Crystal & Functional & Remark & Result \\
\hline
Pt(111) coating on LiCl(001) & r2SCAN+rVV10 & this method failed a lab check: a work of adhesion's change between two substrates & W$_{sep}$ 0.520 J m-2; W$_{ad}$ (capped at 2γ_metal) 0.524 J m-2; θ$_c$ 139 ° \\
GaN–a-Sc$_{0.9}$Sr$_{0.1}$O$_{1.24}$N$_{0.14}$ interface & dielectric-dependent PBE0 & a learned potential made the glass & theoretical insulator bandgap E$_g$ 4.78 eV \\
β′-NbRu(111)/β-ZrMo$_2$O$_8$(20$\bar{1}$) interface & r2SCAN+rVV10 & this method failed a lab check: work of separation & W$_{sep}$ 2.81 J m-2 \\
AgNbO3/LaScO3 on PbHf0.75Ge0.25O3(001) & a dielectric-dependent hybrid with spin–orbit coupling & this method failed a lab check: barrier for electrons & conduction-band edge of the second layer above that of the first layer 3.08 eV \\
tetragonal Ba$_2$HfS$_4$(001)/cubic MgS(100) interface & r2SCAN+rVV10 with HSE06 band edges & - & valence-band edge of the film above that of the substrate 0.173 eV; conduction-band edge of the film above that of the substrate -2.04 eV \\
Fd-3m LaNi2(110) on R-3m KNdS2(10-14) & r2SCAN+rVV10 & this method failed a lab check: work of separation & W$_{sep}$ 0.993 J m-2 \\
orthorhombic IrSi(011)/tetragonal SnO$_2$(101) interface & r2SCAN+rVV10 & this method failed a lab check: work of separation & W$_{sep}$ 2.13 J m-2 \\
orthorhombic BiInO$_3$(010)/tetragonal AlInAs$_2$(100) [zincblende (110)] interface & r2SCAN+rVV10 & - & W$_{sep}$ 1.84 J m-2; shortest nearest-neighbor distance across the interface 1.77 Å; interfacial dipole -1.35 eV \\
Immm Nb3B4(001) on R3m BaTiO3(11-20) & r2SCAN+rVV10 with HSE06 band edges & this method failed a lab check: a barrier's change between two metals on one substrate & E$_c$ − E$_F$ at the interface 0.323 eV; E$_F$ − E$_v$ at the interface 3.34 eV \\
L12 NbIr$_3$(111)/rhombohedral MgPSe$_3$(0001) interface & r2SCAN+rVV10 & - & shortest nearest-neighbor distance across the interface 2.21 Å; interfacial dipole 0.202 eV \\
rhombohedral Bi$_2$Te$_3$(0001)/hexagonal LaSeF(0001) interface & r2SCAN+rVV10 with HSE06 band edges & - & valence-band edge of the film above that of the substrate -0.746 eV; conduction-band edge of the film above that of the substrate -2.93 eV \\
fcc Pt(111)/orthorhombic BaPd(010) interface & r2SCAN+rVV10 & - & W$_{sep}$ 2.26 J m-2; shortest nearest-neighbor distance across the interface 2.78 Å; contact potential difference (CPD) 3.67 eV \\
fcc Cu(111)/thortveitite-type In$_2$Si$_2$O$_7$(110) interface & r2SCAN+rVV10 & this method failed a lab check: work of separation & W$_{sep}$ 1.31 J m-2 \\
In$_{0.0625}$Al$_{0.375}$Ga$_{0.5625}$Sb/In$_x$Ga$_{1-x}$Sb (x = 0.3125) interface on a (001) InAs substrate & HSE06 with spin–orbit coupling & - & conduction-band edge of the second layer above that of the first layer -0.426 eV; valence-band edge of the first layer above that of the second layer -0.249 eV; theoretical band gap E$_g$ of the first layer 1.04 eV; theoretical band gap E$_g$ of the second layer 0.362 eV \\
P-3m1 Hf2N2S(0001) on P63mc InN(0001)B, fit 2 & r2SCAN+rVV10 & - & W$_{sep}$ 2.32 J m-2; shortest nearest-neighbor distance across the interface 2.19 Å; interfacial dipole 0.0936 eV \\
cubic InP(111)B/orthorhombic PbBr$_2$(001) interface & r2SCAN+rVV10 with HSE06 band edges & - & valence-band edge of the film above that of the substrate 2.29 eV; conduction-band edge of the film above that of the substrate 0.160 eV \\
Cmcm ScGe2(010) on P4/mmm FePt(001) & r2SCAN+rVV10 & - & W$_{sep}$ 4.33 J m-2; shortest nearest-neighbor distance across the interface 2.62 Å; contact potential difference (CPD) 0.599 eV \\
monoclinic CuAl(10$\bar{1}$)/rhombohedral Al$_2$O$_3$(0001) interface & r2SCAN+rVV10 & this method failed a lab check: work of separation & W$_{sep}$ 1.84 J m-2 \\
rhombohedral Pt$_3$Te$_4$(0001)/bcc W(111) interface, coincidence cell 4 & r2SCAN+rVV10 & - & W$_{sep}$ 2.18 J m-2; shortest nearest-neighbor distance across the interface 2.60 Å; contact potential difference (CPD) 0.490 eV \\
cubic Fe(110)/cubic K$_2$SiF$_6$(110) interface & r2SCAN+rVV10 & this method failed a lab check: work of separation & W$_{sep}$ 0.452 J m-2 \\
Fm-3m Pb(110) on P63/mmc Ti3Al(0001) & r2SCAN+rVV10 & - & W$_{sep}$ 2.16 J m-2; shortest nearest-neighbor distance across the interface 2.76 Å; contact potential difference (CPD) -0.456 eV \\
HfSe$_2$/GaSe heterobilayer & HSE06 with r2SCAN's spin-orbit shift & - & theoretical band gap E$_g$ of the bottom layer 2.98 eV; theoretical band gap E$_g$ of the top layer 1.13 eV \\
ScOBr/GaSe heterobilayer & r2SCAN+rVV10 & - & interface binding energy 10.1 meV Å⁻²; interfacial distance 3.66 Å; interfacial dipole -0.0129 eV \\
MoSTe/Bi$_2$Te$_2$S heterobilayer & HSE06 with r2SCAN's spin-orbit shift & unreliable, as it has next to no gap & theoretical band gap E$_g$ of the top layer 1.49 eV \\
PbFCl-type LaSF(001)/cubic GaP(110) interface & r2SCAN+rVV10 & - & W$_{sep}$ 0.222 J m-2; shortest nearest-neighbor distance across the interface 2.15 Å; interfacial dipole -0.353 eV \\
MoSTe/WTeS heterobilayer & r2SCAN+rVV10 with HSE06 band edges & - & conduction-band edge of the top layer above that of the bottom layer 1.03 eV \\
Cu(001) coating on WO$_3$($\bar{1}$01) & r2SCAN+rVV10 with HSE06 band edges & - & E$_c$ − E$_F$ at the interface 0.0387 eV \\
wolframite InNbO$_4$(010)/tetragonal CuInSe$_2$(101) interface & r2SCAN+rVV10 with HSE06 band edges & - & valence-band edge of the film above that of the substrate -2.56 eV; conduction-band edge of the film above that of the substrate 1.56 eV \\
Pbca PdSe2(001) on F-43m AlSb(110) & r2SCAN+rVV10 with HSE06 band edges & - & valence-band edge of the film above that of the substrate 0.252 eV \\
Pb$_3$Os/a-Al$_2$O$_3$ interface & DFT (r2SCAN) & a learned potential made the glass & metal work function after separation from the dielectric 3.90 eV; unrelaxed W$_{sep}$ 0.268 J m-2 \\
HfPd/a-HfO$_2$ interface & r2SCAN with HSE06 band edges & a learned potential made the glass; doubtful & E$_F$ − E$_v$ at the interface 4.32 eV \\
β-Ga$_2$O$_3$/β-AlIn$_x$Ga$_{1-x}$O$_3$ (x = 0.5) interface on a (010) β-Al$_{0.25}$Ga$_{1.75}$O$_3$ substrate & a dielectric-dependent hybrid with spin–orbit coupling & this method failed a lab check: barrier for holes & valence-band edge of the first layer above that of the second layer 0.0271 eV \\